Formula & System & Functional & Remark & Result \\
\hline
O vacancy decorated with NH near the interface of amorphous HfO₂ on amorphous InGaZn₄O₇ & within non-crystalline InGaZn₄O₇, 0.6 Å from interface no. 1 & TASK & one site in one model; the glass itself may hold the carrier; the passivant doesn't stay bonded at the defect; the same calculation in HSE06 missed its lab check & transition level above valence band of amorphous InGaZn4O7 (+3/0) 0.38 eV \\
O vacancy with 2 added H atoms near the amorphous Al₂O₃/amorphous InGaZn₄O₇ interface & within non-crystalline Al₂O₃, 0.1 Å from interface no. 1 & DFT (r2SCAN) & one site in one model; the passivant doesn't stay bonded at the defect; the same calculation in HSE06 missed its lab check & transition level above valence band of amorphous InGaZn4O7 (+4/+2) 0.76 eV \\